Computed values

Within phonons alone in r2SCAN, at 300 K, YSc4N4 in I4/m (spin-orbit: if heavy) is found to have an intrinsic (phonon-limited) resistivity ρ_e-ph at T = 300 K (r²SCAN plus SOC correction, if any) of 27.80 μΩ cm and a conduction-electron mean free path at 300 K calculated with r2SCAN plus any correction for spin-orbit interaction of 10.4 nm.
Within phonons alone in r2SCAN, at 300 K, Al₃CuSr in I4mm (spin-orbit: if heavy) is found to have an intrinsic (phonon-limited) resistivity ρ_e-ph at T = 300 K (r²SCAN plus SOC correction, if any) of 10.89 μΩ cm and a conduction-electron mean free path at 300 K calculated with r2SCAN plus any correction for spin-orbit interaction of 12.7 nm.
Within the Boltzmann equation for a metal (on r2SCAN's electron-phonon coupling, with PBEsol's spin-orbit correction), Bi₂CsZn₂ in I4/mmm (spin-orbit: if heavy) is found to have an intrinsic (phonon-limited) resistivity ρ_e-ph at T = 300 K (r²SCAN plus SOC correction, if any) of 39.78 μΩ cm, a minimum eigenvalue of the electron-phonon resistivity tensor ρ_e-ph at 300 K of 26.73 μΩ cm, a ratio of the largest to the smallest principal resistivity of 63.55, a conduction-electron mean free path at 300 K calculated with r2SCAN plus any correction for spin-orbit interaction of 7.8 nm, an electron transport relaxation time τ_tr at 300 K (Drude model, r2SCAN, incl. any SOC correction) of 11.2 fs and a r2SCAN resistivity of a square wire of width 8 nm at 300 K, including any spin-orbit correction of 37.3 μΩ cm.
Within phonons alone in r2SCAN, at 300 K, CaLiMg₄Pd in Cmcm (spin-orbit: if heavy) is found to have an intrinsic (phonon-limited) resistivity ρ_e-ph at T = 300 K (r²SCAN plus SOC correction, if any) of 13.55 μΩ cm and a conduction-electron mean free path at 300 K calculated with r2SCAN plus any correction for spin-orbit interaction of 11.7 nm.
Within the Boltzmann equation for a metal (on r2SCAN's electron-phonon coupling, with PBEsol's spin-orbit correction), SbSeY in P4/nmm (spin-orbit: if heavy) is found to have an intrinsic (phonon-limited) resistivity ρ_e-ph at T = 300 K (r²SCAN plus SOC correction, if any) of 20.39 μΩ cm, a lowest principal value of ρ_e-ph at 300 K from r2SCAN with any correction for spin-orbit interaction of 13.64 μΩ cm, a maximum-to-minimum directional resistivity ratio from r2SCAN with any spin-orbit coupling correction of 141.90, a conduction-electron mean free path at 300 K calculated with r2SCAN plus any correction for spin-orbit interaction of 16.8 nm, an electron transport relaxation time τ_tr at 300 K (Drude model, r2SCAN, incl. any SOC correction) of 12.2 fs and a r2SCAN resistivity of a square wire of width 8 nm at 300 K, including any spin-orbit correction of 50.1 μΩ cm.
WC-type NV in P6̄m2 (spin-orbit: if heavy) was studied in phonons alone in r2SCAN, at 300 K, where its intrinsic (phonon-limited) resistivity ρ_e-ph at T = 300 K (r²SCAN plus SOC correction, if any) equals 20.02 μΩ cm and its conduction-electron mean free path at 300 K calculated with r2SCAN plus any correction for spin-orbit interaction equals 38.4 nm.
Ag₂LuPd₂ in Cmmm (spin-orbit: if heavy) was studied in the Boltzmann equation for a metal (on r2SCAN's electron-phonon coupling, with PBEsol's spin-orbit correction), where its intrinsic (phonon-limited) resistivity ρ_e-ph at T = 300 K (r²SCAN plus SOC correction, if any) equals 6.92 μΩ cm, its minimum eigenvalue of the electron-phonon resistivity tensor ρ_e-ph at 300 K equals 4.72 μΩ cm, its ratio of the largest to the smallest principal resistivity equals 2.30, its conduction-electron mean free path at 300 K calculated with r2SCAN plus any correction for spin-orbit interaction equals 41.5 nm, its electron transport relaxation time τ_tr at 300 K (Drude model, r2SCAN, incl. any SOC correction) equals 46.6 fs and its r2SCAN resistivity of a square wire of width 8 nm at 300 K, including any spin-orbit correction equals 16.2 μΩ cm.
Within phonons alone in r2SCAN, at 300 K, Al₄NiZn in R3̄m (spin-orbit: if heavy) is found to have an intrinsic (phonon-limited) resistivity ρ_e-ph at T = 300 K (r²SCAN plus SOC correction, if any) of 7.97 μΩ cm and a conduction-electron mean free path at 300 K calculated with r2SCAN plus any correction for spin-orbit interaction of 14.8 nm.
Within phonons alone in r2SCAN, at 300 K, B₈Sc₃Y in P6/mmm (spin-orbit: if heavy) is found to have an intrinsic (phonon-limited) resistivity ρ_e-ph at T = 300 K (r²SCAN plus SOC correction, if any) of 10.89 μΩ cm and a conduction-electron mean free path at 300 K calculated with r2SCAN plus any correction for spin-orbit interaction of 11.8 nm.
Sc2GaSi in Amm2 (spin-orbit: if heavy) was studied in phonons alone in r2SCAN, at 300 K, where its intrinsic (phonon-limited) resistivity ρ_e-ph at T = 300 K (r²SCAN plus SOC correction, if any) equals 25.82 μΩ cm and its conduction-electron mean free path at 300 K calculated with r2SCAN plus any correction for spin-orbit interaction equals 6.4 nm.
AcAl₂Mg₂ in I4/mmm (spin-orbit: if heavy) was studied in the Boltzmann equation for a metal (on r2SCAN's electron-phonon coupling, with PBEsol's spin-orbit correction), where its intrinsic (phonon-limited) resistivity ρ_e-ph at T = 300 K (r²SCAN plus SOC correction, if any) equals 17.98 μΩ cm, its lowest principal value of ρ_e-ph at 300 K from r2SCAN with any correction for spin-orbit interaction equals 16.30 μΩ cm, its maximum-to-minimum directional resistivity ratio from r2SCAN with any spin-orbit coupling correction equals 1.39, its conduction-electron mean free path at 300 K calculated with r2SCAN plus any correction for spin-orbit interaction equals 13.9 nm, its electron transport relaxation time τ_tr at 300 K (Drude model, r2SCAN, incl. any SOC correction) equals 18.1 fs and its r2SCAN resistivity of a square wire of width 8 nm at 300 K, including any spin-orbit correction equals 45.1 μΩ cm.
As₃SeY₄ in Pm3̄m (spin-orbit: if heavy) was studied in phonons alone in r2SCAN, at 300 K, where its intrinsic (phonon-limited) resistivity ρ_e-ph at T = 300 K (r²SCAN plus SOC correction, if any) equals 19.10 μΩ cm and its conduction-electron mean free path at 300 K calculated with r2SCAN plus any correction for spin-orbit interaction equals 14.9 nm.
BaNa₂O in I4/mmm (spin-orbit: if heavy) was studied in phonons alone in r2SCAN, at 300 K, where its intrinsic (phonon-limited) resistivity ρ_e-ph at T = 300 K (r²SCAN plus SOC correction, if any) equals 8.58 μΩ cm and its conduction-electron mean free path at 300 K calculated with r2SCAN plus any correction for spin-orbit interaction equals 34.5 nm.
LaThAs2 in P4/mmm (spin-orbit: if heavy) was studied in the Boltzmann equation for a metal (on r2SCAN's electron-phonon coupling, with PBEsol's spin-orbit correction), where its intrinsic (phonon-limited) resistivity ρ_e-ph at T = 300 K (r²SCAN plus SOC correction, if any) equals 18.75 μΩ cm, its lowest principal value of ρ_e-ph at 300 K from r2SCAN with any correction for spin-orbit interaction equals 18.53 μΩ cm, its maximum-to-minimum directional resistivity ratio from r2SCAN with any spin-orbit coupling correction equals 1.02, its conduction-electron mean free path at 300 K calculated with r2SCAN plus any correction for spin-orbit interaction equals 10.8 nm, its electron mean free time in the Drude model at 300 K equals 15.0 fs and its r2SCAN resistivity of a square wire of width 8 nm at 300 K, including any spin-orbit correction equals 33.8 μΩ cm.
V2AlC MAX phase in P63/mmc (spin-orbit: if heavy) was studied in phonons alone in r2SCAN, at 300 K, where its intrinsic (phonon-limited) resistivity ρ_e-ph at T = 300 K (r²SCAN plus SOC correction, if any) equals 18.54 μΩ cm and its conduction-electron mean free path at 300 K calculated with r2SCAN plus any correction for spin-orbit interaction equals 7.0 nm.
Within phonons alone in r2SCAN, at 300 K, NSiTi₂ in P6₃/mmc (spin-orbit: if heavy) is found to have an intrinsic (phonon-limited) resistivity ρ_e-ph at T = 300 K (r²SCAN plus SOC correction, if any) of 12.95 μΩ cm and a conduction-electron mean free path at 300 K calculated with r2SCAN plus any correction for spin-orbit interaction of 10.4 nm.
Within phonons alone in r2SCAN, at 300 K, AlNZr₂ MAX phase (spin-orbit: if heavy) is found to have an intrinsic (phonon-limited) resistivity ρ_e-ph at T = 300 K (r²SCAN plus SOC correction, if any) of 24.60 μΩ cm and a conduction-electron mean free path at 300 K calculated with r2SCAN plus any correction for spin-orbit interaction of 7.0 nm.
Within phonons alone in r2SCAN, at 300 K, GeSc in Pnma (spin-orbit: if heavy) is found to have an intrinsic (phonon-limited) resistivity ρ_e-ph at T = 300 K (r²SCAN plus SOC correction, if any) of 21.56 μΩ cm and a conduction-electron mean free path at 300 K calculated with r2SCAN plus any correction for spin-orbit interaction of 8.8 nm.
CaMg in Pm3̄m (spin-orbit: if heavy) was studied in phonons alone in r2SCAN, at 300 K, where its intrinsic (phonon-limited) resistivity ρ_e-ph at T = 300 K (r²SCAN plus SOC correction, if any) equals 8.22 μΩ cm and its conduction-electron mean free path at 300 K calculated with r2SCAN plus any correction for spin-orbit interaction equals 13.5 nm.
AlB2-type B₂Hf in P6/mmm (spin-orbit: if heavy) was studied in the Boltzmann equation for a metal (on r2SCAN's electron-phonon coupling, with PBEsol's spin-orbit correction), where its intrinsic (phonon-limited) resistivity ρ_e-ph at T = 300 K (r²SCAN plus SOC correction, if any) equals 5.58 μΩ cm, its lowest principal value of ρ_e-ph at 300 K from r2SCAN with any correction for spin-orbit interaction equals 5.28 μΩ cm, its maximum-to-minimum directional resistivity ratio from r2SCAN with any spin-orbit coupling correction equals 1.19, its conduction-electron mean free path at 300 K calculated with r2SCAN plus any correction for spin-orbit interaction equals 43.8 nm, its electron mean free time in the Drude model at 300 K equals 41.0 fs and its r2SCAN resistivity of a square wire of width 8 nm at 300 K, including any spin-orbit correction equals 28.9 μΩ cm.
Within phonons alone in r2SCAN, at 300 K, Cu₃SiTi in P4/nmm (spin-orbit: if heavy) is found to have an intrinsic (phonon-limited) resistivity ρ_e-ph at T = 300 K (r²SCAN plus SOC correction, if any) of 10.40 μΩ cm and a conduction-electron mean free path at 300 K calculated with r2SCAN plus any correction for spin-orbit interaction of 13.0 nm.
Within phonons alone in r2SCAN, at 300 K, Ru₄ScZr₃ in Im3̄m (spin-orbit: if heavy) is found to have an intrinsic (phonon-limited) resistivity ρ_e-ph at T = 300 K (r²SCAN plus SOC correction, if any) of 3.87 μΩ cm and a conduction-electron mean free path at 300 K calculated with r2SCAN plus any correction for spin-orbit interaction of 41.4 nm.
TiBeGe in P63/mmc (spin-orbit: if heavy) was studied in phonons alone in r2SCAN, at 300 K, where its intrinsic (phonon-limited) resistivity ρ_e-ph at T = 300 K (r²SCAN plus SOC correction, if any) equals 18.46 μΩ cm and its conduction-electron mean free path at 300 K calculated with r2SCAN plus any correction for spin-orbit interaction equals 15.4 nm.